Calculated properties

crystal; space group; theory; mean density of states in a window of roughly ±0.2 eV centred on EF [states/eV per atom]
Mg6Pd2Al; P-3m1; TM; 0.274